Simulation summary

We ran rVV10 on SbAs5P6 (space group P31m, No. 157) and found that its bulk modulus is 28 GPa.

We ran MACE-MPA-0 (machine-learned potential) on MgCdZn2Te4 (space group Amm2) and found that its bulk modulus is 39 GPa.

We ran r2SCAN on PbGe3O8 (space group Cmmm, No. 65) and found that its bulk modulus is 218 GPa.

When LuYTa2O8 (space group P2, No. 3) is calculated with MACE-MPA-0+D3(BJ) (machine-learned potential), the bulk modulus is 135 GPa.

We ran PBEsol on Co3CuAl2 (space group P4mm, No. 99) and found that its bulk modulus is 184 GPa.

We ran PBEsol on Fr2K3Cl5 (space group C2/m) and found that its bulk modulus is 15 GPa.

When Y2PtAg (space group Amm2) is calculated with PET-OMAD-S (machine-learned potential), the bulk modulus is 86 GPa.

We ran HSE06 on Zr2Ru (space group P-3m1, No. 164) and found that its bulk modulus is 150 GPa.

When Sr2SiGeN4 (space group I-4, No. 82) is calculated with SevenNet-l3i5 (machine-learned potential), the bulk modulus is 121 GPa.

We ran PET-OMat-S+D3(BJ) (machine-learned potential) on Sn2PtS4Se2 (space group C2/m, No. 12) and found that its bulk modulus is 43 GPa.

When Mg2Rh (space group P-3m1) is calculated with PET-OMat-S (machine-learned potential), the bulk modulus is 80 GPa.

When Pt4SnSi3S4 (space group P1) is calculated with PBEsol, the bulk modulus is 154 GPa.